Simulation summary

At the harmonic transition-state theory on optB88-vdW//rev-vdW-DF2 level, MoF$_5$(a) → MoF$_4$(a) + F(a) on the Mo(110) surface with a preadsorbed boron density of 23.2 atoms/nm² (1.12 nm² cell) (remark: the same calculation in rev-vdW-DF2 missed its lab check on clean surfaces' barriers; an adsorbed state may be short-lived; a ligand has nearly left the adsorbed molecule; the saddle has no imaginary mode on a rigid slab) shows a 300 °C reverse rate constant per site at unit coverages, log10(k/s⁻¹) of 1.3. At the harmonic transition-state theory on rev-vdW-DF2 level, the reaction Ru(acac)3* → Ru(CH3C(O)CC(CH3)O)(acac)2* + H* on Al-terminated RuAl(100) (acac: acetylacetonate) (remark: this method missed its lab check on barriers; close to its periodic image, so may depend on the cell's size; a much lower path may exist) shows a 300 °C reverse rate constant per site at unit coverages, log10(k/s⁻¹) of -26.5. According to harmonic transition-state theory on RPBE//rev-vdW-DF2, the reaction CH2NH2* → CHNH2* + H* on Mo/N-terminated β-Mo2N(001) has a 300 °C reverse rate constant per site at unit coverages, log10(k/s⁻¹) of 7.0. At the harmonic transition-state theory on optB88-vdW//rev-vdW-DF2 level, Ru–ring bond cleavage in Ru(cyclo[CCH$_2$CH$_2$CHCHCH$_2$CH$_2$CH])(CO)$_3$* on Ru(0001) to give adsorbed Ru(CO)$_3$ and adsorbed cyclo[CCH$_2$CH$_2$CHCHCH$_2$CH$_2$CH] (remark: the same calculation in rev-vdW-DF2 missed its lab check on barriers; the saddle is mainly another motion than the bond's breaking) shows a 300 °C reverse rate constant per site at unit coverages, log10(k/s⁻¹) of 9.5. At the harmonic transition-state theory on r²SCAN+rVV10//rev-vdW-DF2 level, the reaction TiCpCl3* + H* → TiCl3* + CpH* on N/Ti-terminated TiN(100) (remark: the same calculation in rev-vdW-DF2 missed its lab check on barriers; the saddle is only one stage's, and another may be higher; DFT didn't follow the whole path) shows a 300 °C reverse rate constant per site at unit coverages, log10(k/s⁻¹) of 10.9. At the harmonic transition-state theory on RPBE//rev-vdW-DF2 level, the reaction SiH3SiHSiH3* → SiH3SiH* + SiH3* on Si-terminated hexagonal MoSi2(10-11) (remark: the surface itself rearranges; a lower path, on which other bonds change too, may exist; the barrier may be far too high, as the path may not begin at the reactant's lowest pose) shows a 300 °C reverse rate constant per site at unit coverages, log10(k/s⁻¹) of 4.8. At the harmonic transition-state theory on r²SCAN+rVV10//rev-vdW-DF2 level, the reaction Nb(CH2)(CH3)2Cl2* → Nb(CH3)2Cl2* + CH2* on Si-terminated NbSi2(10-12) (remark: the same calculation in rev-vdW-DF2 missed its lab check on barriers; the surface itself rearranges; the barrier may be far too high, as the path may not begin at the reactant's lowest pose) shows a 300 °C reverse rate constant per site at unit coverages, log10(k/s⁻¹) of -5.0. According to harmonic transition-state theory on rev-vdW-DF2, Al(CH$_3$)$_2$ClI* + ScI$_2$* -> Al(CH$_3$)ClI* + Sc(CH$_3$)I$_2$* on Al/Sc-terminated Al$_3$Sc (111) (remark: this method missed its lab check on barriers; close to its periodic image, so may depend on the cell's size; the barrier may be too low, as DFT didn't follow the whole path; only an estimate, as no saddle converged) has a 300 °C reverse rate constant per site at unit coverages, log10(k/s⁻¹) of -1.4. According to harmonic transition-state theory on RPBE//rev-vdW-DF2, CHCHCHCHCHC* dissociation into CHCHCCHCHC* and H* on the Si-terminated C49-TiSi$_2$(021) surface (a < c < b) (remark: the surface itself rearranges; the barrier may be far too high, as the path may not begin at the reactant's lowest pose) has a 300 °C reverse rate constant per site at unit coverages, log10(k/s⁻¹) of 4.3. According to harmonic transition-state theory on optB88-vdW//rev-vdW-DF2, the reaction Rh(C2H4)2(Cp)* + H* → Rh(C2H4)2* + CpH* on Rh(211) (remark: the same calculation in rev-vdW-DF2 missed its lab check on barriers; a pose with a barely broken bond is lower; only an estimate, as no saddle converged) has a 300 °C reverse rate constant per site at unit coverages, log10(k/s⁻¹) of -5.2. At the harmonic transition-state theory on optB88-vdW//rev-vdW-DF2 level, dissociation of adsorbed CH$_2$OH into CHOH* and H* on Si-terminated TaSi$_2$(10-12) (remark: the same calculation in rev-vdW-DF2 missed its lab check on barriers; the surface itself rearranges) shows a 300 °C reverse rate constant per site at unit coverages, log10(k/s⁻¹) of 6.8. According to harmonic transition-state theory on RPBE//rev-vdW-DF2, the reaction Al(CH3CH(CH2)CH3)3Cl* + Ti(N(CH3)2)2Cl* → Ti(CH3CH(CH2)CH3)(N(CH3)2)2Cl* + Al(CH3CH(CH2)CH3)2Cl* on Al-terminated γ-TiAl(110) (remark: may include the slab's own magnetism) has a 300 °C reverse rate constant per site at unit coverages, log10(k/s⁻¹) of 0.9. According to harmonic transition-state theory on optB88-vdW//rev-vdW-DF2, Ta(CH$_3$)$_3$Cl$_2$* + AlH$_2$* → Ta(CH$_3$)$_3$Cl* + AlH$_2$Cl* on Al$_3$Ta(110) (Al termination) (remark: the same calculation in rev-vdW-DF2 missed its lab check on barriers; the path may rise further; only an estimate, as no saddle converged) has a 300 °C reverse rate constant per site at unit coverages, log10(k/s⁻¹) of -5.8. At the harmonic transition-state theory on rev-vdW-DF2 level, the reaction SiHI2* → SiHI* + I* on Si-terminated TiSi(210) (axes b < c < a) (remark: this method missed its lab check on barriers; the path may not begin at the reactant's pose) shows a 300 °C reverse rate constant per site at unit coverages, log10(k/s⁻¹) of 11.0. At the harmonic transition-state theory on rev-vdW-DF2 level, dissociation of adsorbed OSiO into SiO* and O* on Al-terminated Al$_3$Ti(110) (remark: this method missed its lab check on barriers) shows a 300 °C reverse rate constant per site at unit coverages, log10(k/s⁻¹) of 9.0. According to harmonic transition-state theory on rev-vdW-DF2, the reaction Co(Cp)* + H* → Co* + CpH* on Al/Co-terminated CoAl(110) (remark: this method missed its lab check on barriers; the program warned about an electronic state; the saddle is only one stage's, and another may be higher; the barrier may be too low, as DFT didn't follow the whole path; DFT didn't follow the whole path) has a 300 °C reverse rate constant per site at unit coverages, log10(k/s⁻¹) of 3.9.